Calculated properties

## α-cristobalite SiO2(101) with 4.9 single silanols per nm², band of the symmetric N-H stretch of NH2 bonded to Hf and N (one mode per cell) at the reacting site after the step O-HfCl3* + N2H4 → O-HfCl2(NHNH2)* + HCl (earlier: HfCl4 binds at O-H and loses Cl as HCl), 1.6 nm² cell
rev-vdW-DF2 results
remark: such values missed their lab check in r2SCAN+rVV10; the product may have lower forms
harmonic wavenumber: 3321 cm-1

## gaseous ZrI2⁻, doublet, anion of: zirconium diiodide
ωB97X-D3(BJ) results
remark: a ground state's spin is unsure
harmonic wavenumber (mode 1 of 4 in ascending order): 33 cm-1
harmonic wavenumber (mode 2 of 4 in ascending order): 35 cm-1
harmonic wavenumber (mode 3 of 4 in ascending order): 140 cm-1
harmonic wavenumber (mode 4 of 4 in ascending order): 246 cm-1

## β-phase Si3N4 (0001) surface with areal densities of 6.0 NH2/nm² and 6.0 NH/nm², band of the symmetric N-H stretch of hydrogen-bonded NH2 bonded to Si (one mode per cell) at the reacting site after the step N-H* + Hf(MeCp)2Me(OMe) → N-Hf(MeCp)2(OMe)* + CH4, supercell cross-section 1.5 nm²
DFT (PBEsol) results
remark: such values missed their lab check in r2SCAN+rVV10; the product may have lower forms
harmonic wavenumber: 3308 cm-1

## diamond cubic Si (space group Fd-3m), (C_Si + In_Si) complex, charge -1, C3v symmetry, local vibrational mode: the 2nd highest of 2
PBEsol at r2SCAN's lattice results
harmonic wavenumber (64-site cell, one k-point): 537 cm-1

## hydroxylated (001)-oriented monoclinic HfO2 surface with 7.6 × 10¹⁴ bridging OH/cm², band of the O-H stretch of hydrogen-bonded OH bonded to two Hf (3 modes per cell) at the reacting site before the step O-H* + HfCl4 → O-HfCl3* + HCl, supercell cross-section 1.1 nm²
DFT (PBEsol) results
remark: such values missed their lab check in r2SCAN+rVV10
harmonic wavenumber (intensity-weighted mean): 3150 cm-1

## AlN(10-10) surface with each top-layer Al capped by one NH2 and each top-layer N by one H, band of the Mo-N stretch of NH bonded to Al and Mo (mixed with the Al-N stretch of NH bonded to Al and Mo; bend of NH bonded to Al and Mo; one mode per cell) at the reacting site after the step N-H* + MoO2Cl2 → N-MoO2Cl* + HCl, supercell cross-section 0.9 nm²
r2SCAN+rVV10 results
remark: the product may have lower forms
harmonic wavenumber: 811 cm-1

## 4H-SiC (space group P63mc), (S_C + O_i) complex, 4H polytype, charge 0, Cs symmetry, local vibrational mode: the 2nd highest of 2, in a phonon gap
PBEsol at r2SCAN's lattice results
remark: its lab check passed, but had no case like this; the structure may be metastable in r2SCAN
harmonic wavenumber: 687 cm-1

## otherwise H-covered Ge(001)-2×1, band of the umbrella of SiH3 bonded to Ge (2 modes per cell) at the reacting site after the step Si2H6(g) → SiH3* + SiH3* (at the two atoms of one dimer (bare Ge and bare Ge)), 2.6 nm² cell
DFT (PBEsol) results
remark: the product may have lower forms
harmonic wavenumber (intensity-weighted mean): 797 cm-1